According to r2SCAN+U, MnO(SO4) (Pnma) has an electrons per atom (filled shells, Mn 3d) of 4.8, a band centre from the valence band top (filled shells, Mn 3d) of -4.30 eV, an electrons per atom (filled shells, S 3p) of 1.2, a band centre from the valence band top (filled shells, S 3p) of -7.67 eV, an electrons per atom (filled shells, O 2p) of 4.8 and a band centre from the valence band top (filled shells, O 2p) of -3.96 eV.

According to r²SCAN, Ca2AgSn (P4/mmm) has an electrons per atom (filled shells, Ag 4d) of 9.9, a band centre from the Fermi level (filled shells, Ag 4d) of -4.66 eV, an electrons per atom (filled shells, Sn 5s) of 1.7, a band centre from the Fermi level (filled shells, Sn 5s) of -7.10 eV, an electrons per atom (filled shells, Sn 5p) of 3.9 and a band centre from the Fermi level (filled shells, Sn 5p) of -1.70 eV.